1. scheelite-type lanthanum arsenate: r²SCAN energy of formation -2.60 eV/atom; vs observed: LaAsO4 (P21/c): formation enthalpy = -2.6894 eV/atom (298 K)
2. Cu1 Ga6 Pd2 [P-3m1]: r²SCAN energy of formation -0.33 eV/atom
3. Ba1 Hf1 N2 [P4/nmm]: r²SCAN energy of formation -1.58 eV/atom
4. Ba4 O1 P2 [Cmce]: r2SCAN+rVV10 energy of formation -1.72 eV/atom